| formula | case | functional | Si-N distance to the leaving ligand in the reactant [Å] | total Wiberg-Mayer bond order to the leaving ligand | relaxed force constant of the bond that breaks [N/m] | Bader charge on the leaving ligand in the reactant [e] | electronic dissociation energy to unrelaxed fragments [kJ/mol] |
|---|---|---|---|---|---|---|---|
| gas-phase reaction SiCl3(NHEt) → SiCl3 + NHEt | - | PBE0-D3(BJ) | 1.676 | 0.91 | 492 | -0.74 | 439 |
| gas-phase reaction Si(NMe2)3(acac) → Si(NMe2)2(acac) + NMe2 | acac: acetylacetonato | PBE0-D3(BJ) | 1.704 | 0.84 | 445 | -0.78 | 424 |
| gas-phase reaction SiCl3(NSi2H6) → SiCl3 + NSi2H6 | NSi2H6: disilylamido | PBE0-D3(BJ) | 1.691 | 0.86 | 450 | -0.75 | 487 |
| gas-phase reaction SiMe3(NHMe) → SiMe3 + NHMe | - | PBE0-D3(BJ) | 1.729 | 0.87 | 378 | -0.79 | 421 |